Formula; Symmetry; Method; Near-Fermi-level density of states (DOS, window half-width ≈ 0.4 eV) [states/eV per atom]
Ag₄O₃; I4₁/amd; r2SCAN+D3(BJ); 0.417
Sn₂InCu₆Rh₃; C2/m; LDA; 0.380